First-principles data

Calculations on ZnO (P63mc) with Bi on 1.39% of the Zn sites (5.9×10²⁰ cm⁻³) (periodic array of neutral dopants, at the undoped r2SCAN lattice, no spin-orbit coupling) with r²SCAN (remark: the same calculation in HSE06 missed its lab check) yield a calculated change in the band gap on doping (between the host-like band edges) of 0.191 eV.

With r²SCAN, we obtain for InSb (F-43m) with Be on 1.56% of the In sites (2.3×10²⁰ cm⁻³) (periodic array of neutral dopants, at the undoped r2SCAN+rVV10 lattice, no spin-orbit coupling) (remark: the same calculation in HSE06 missed its lab check) a calculated change in the band gap on doping (between the host-like band edges) of 0.015 eV.

Calculations on ZnSe (space group F-43m) doped with 6.9×10²⁰ cm⁻³ Cl occupying 3.12% of the Se sublattice (without spin-orbit coupling, periodic arrangement of neutral dopant atoms, undoped bulk r2SCAN cell dimensions) with LAK on r²SCAN geometries (remark: the same calculation in HSE06 missed its lab check) yield a calculated change in the band gap on doping (between the host-like band edges) of -0.038 eV.

Calculations on 2H-MoSe2 (P63/mmc) substitutionally doped with phosphorus to 3.2×10²⁰ cm⁻³ (1% of the selenium sites) (neutral dopants periodically arranged in the layered bulk, cell fixed to the undoped r2SCAN+rVV10 one, spin-orbit interaction omitted) with TASK on r²SCAN+rVV10 geometries (remark: the same calculation in HSE06 missed its lab check) yield a calculated change in the band gap on doping (between the host-like band edges) of -0.055 eV.

With r²SCAN, we obtain for α-Ga2O3 (R-3c) with Si on 6.25% of the Ga sites (2.6×10²¹ cm⁻³) (periodic array of neutral dopants, at the undoped r2SCAN lattice, no spin-orbit coupling) (remark: the same calculation in HSE06 missed its lab check) a calculated change in the band gap on doping (between the host-like band edges) of -0.123 eV.

With TASK on r²SCAN geometries, we obtain for GaAs (space group F-43m) doped with 6.9×10²⁰ cm⁻³ Y occupying 3.12% of the Ga sublattice (without spin-orbit coupling, periodic arrangement of neutral dopant atoms, undoped bulk r2SCAN cell dimensions) (remark: the same calculation in HSE06 missed its lab check) a calculated change in the band gap on doping (between the host-like band edges) of 0.067 eV.

Calculations on MgZnO2 (Pmc2₁) with 3.12% Sn on the Mg site, 6.6×10²⁰ Sn atoms/cm³ (ordered alloy, periodic dopants in charge state q = 0, undoped lattice parameters from r2SCAN, w/o SOC) with TASK on r²SCAN geometries (remark: not checked against measurements; other states lie between the host-like edges) yield a calculated change in the band gap on doping (between the host-like band edges) of 0.200 eV.

Calculations on BAs:Zn (F-43m, [Zn] = 1.1×10²¹ cm⁻³, 3.12% of the B sublattice) (without spin-orbit coupling, periodic arrangement of neutral dopant atoms, undoped bulk r2SCAN cell dimensions) with LAK on r²SCAN geometries (remark: the same calculation in HSE06 missed its lab check) yield a calculated change in the band gap on doping (between the host-like band edges) of -0.198 eV.